DFT results

ZrTiB (Cm) by SevenNet-l3i5 (machine-learned potential) -> transverse speed of sound in a polycrystal 2.946 km/s, elastic Debye temperature 398.8 K
orthorhombic Rb₂Na₄AsP (Pmm2, orthorhombic) by PBEsol -> transverse speed of sound in a polycrystal 1.906 km/s, elastic Debye temperature 202.5 K
La2Ni4AsPN2 (Amm2) by MACE-MPA-0 (machine-learned potential) -> transverse speed of sound in a polycrystal 2.678 km/s, elastic Debye temperature 368.6 K
rhombohedral Mg₃HgTe₃Se (R3m, rhombohedral) by PET-OMat-S (machine-learned potential) -> transverse speed of sound in a polycrystal 1.694 km/s, elastic Debye temperature 176.1 K
CsKO8BrCl (R3m) by PBEsol -> transverse speed of sound in a polycrystal 1.306 km/s, elastic Debye temperature 166.9 K
cubic MgBe₇C₄ (P4̄3m, cubic) by PET-MAD-S 1.6 (machine-learned potential) -> transverse speed of sound in a polycrystal 7.414 km/s, elastic Debye temperature 1240 K
orthorhombic Mg₂HgZn₂Te₅ (Imm2, orthorhombic) by PBEsol -> transverse speed of sound in a polycrystal 1.714 km/s, elastic Debye temperature 181.7 K
Be4Fe3RuSi4 (Imm2) by SevenNet-0 (machine-learned potential) -> transverse speed of sound in a polycrystal 3.480 km/s, elastic Debye temperature 535.3 K
orthorhombic NaLi₂Lu₃Rh₃Sb₃ (Imm2, orthorhombic) by SevenNet-0 (machine-learned potential) -> transverse speed of sound in a polycrystal 1.396 km/s, elastic Debye temperature 178.7 K
tetragonal ZnAlGaSiAs₄ (I4̄, tetragonal) by HSE06 -> transverse speed of sound in a polycrystal 3.192 km/s, elastic Debye temperature 374.5 K
hexagonal GdPd₂Ga₃ (P6/mmm, hexagonal) by HSE06 -> transverse speed of sound in a polycrystal 2.644 km/s, elastic Debye temperature 336.9 K